Simulation summary

hafnium zirconium nitride (HfZr2N3) [P2/m] | MACE-MPA-0 (machine-learned potential) | bulk modulus K: 258 GPa